DFT results

DFT (PBEsol) gives the band of the Ru-C stretch of CH bonded to two C and Ru (mixed with the skeletal bend at CH bonded to two C and Ru; one mode per cell) at the reacting site after the step Ru(chd)(CO)3 → Ru(chd)(CO)2* + CO (chd = 1,3-cyclohexadiene) on α-cristobalite SiO2(101) with 4.9 single silanols per nm² (1.6 nm² cell) (remark: such values missed their lab check in r2SCAN+rVV10; the product may have lower forms; less sure, as it couples to atoms that were held) a band position (harmonic approximation) of 428 cm⁻¹.
rev-vdW-DF2 predicts that the band of the Al-O stretch of OH bonded to two Al (mixed with the bend of OH bonded to two Al; one mode per cell) at the reacting site after the step O-H* + (O)2HfCl2* → (O)3HfCl* + HCl (earlier: HfCl4 binds at O-H and loses Cl as HCl, then the grafted group loses Cl as HCl to another O-H) on hydroxylated (0001) surface of α-Al<sub>2</sub>O<sub>3</sub> at a bridging OH coverage of 15.3 nm⁻² (1.4 nm² supercell) (remark: such values missed their lab check in r2SCAN+rVV10; the product may have lower forms; less sure, as it couples to atoms that were held) has a band position (harmonic approximation) of 682 cm⁻¹.